Computed values

Task: estimate the RPBE//r2SCAN+rVV10 result for the etch step (*O)2SiF(OH) + HF(g) + NH3(g) → (*O)SiF2(OH) + *OH + NH3(g) (HF breaking the Si-O back bond, with NH3 as the proton's relay) on amorphous SiO$_2$ surface with 4.1 OH nm⁻² (Si site with initial d(Si–F) = 1.59 Å and d(Si–O) = 1.59, 1.61, 1.63 Å, 1.45 nm² supercell) (remark: r2SCAN+rVV10 missed its lab check on barriers; one patch of a glass that a learned potential made; one site of one small amorphous model; the reference surface relaxed to a lower form; the surface is metastable, as it has a lower form).
Answer: activation barrier (from the adsorbed state) 0.64 eV, transition-state energy (relative to the separated reactants) -0.09 eV and reverse barrier (from an intermediate) 0.02 eV

Q: What does ωB97M-V//r2SCAN+rVV10 with a CCSD(T) cluster correction give for the etch step (*Si)2(*SiH)SiH + H2O(g) + H2O(g) → (*Si)2(*SiH)Si(OH) + H2(g) + H2O(g) (H2O replacing H, with a second H2O as the proton's relay) on H-terminated Si(100)-(2×1), one H per dimer atom (cell area 1.18 nm²) (remark: r2SCAN+rVV10 missed its lab check on barriers)?
A: The activation barrier (from the adsorbed state) is 1.66 eV, the transition-state energy (relative to the separated reactants) is 1.01 eV, the reverse barrier (from the adsorbed products) is 2.03 eV and the overall barrier (largest rise from any state to a later one, desorption included) is 1.66 eV.

Task: estimate the HSE06-D3(BJ)//r2SCAN+rVV10 result for the reaction N-H* + Si(OEt)4 → N-Si(OEt)3* + EtOH (first ligand exchange) on β-Si$_3$N$_4$(0001), surface coverage 6.0 NH$_2$ nm⁻² and 6.0 NH nm⁻² (surface supercell of 1.50 nm²) (remark: r2SCAN+rVV10 missed its lab check on barriers; a higher saddle may lie on the way).
Answer: activation barrier (from the adsorbed state) 1.25 eV, transition-state energy (relative to the separated reactants) 0.36 eV, reverse barrier (from the adsorbed products) 0.85 eV and overall barrier (largest rise from any state to a later one, desorption included) 1.25 eV

Task: estimate the HSE06-D3(BJ)//r2SCAN+rVV10 result for the reaction SiHCl(g) → SiHCl* (addition to dangling bonds; the Si atom bridges the two sites) at the two atoms of one dimer (bare Ge and bare Ge) on H/Si(001)-(2×1), H-covered everywhere but the reaction site (surface supercell of 2.36 nm²) (remark: r2SCAN+rVV10 missed its lab check on barriers; a barrierless path may exist).
Answer: activation barrier (from the adsorbed state) 0.17 eV and transition-state energy (relative to the separated reactants) -1.91 eV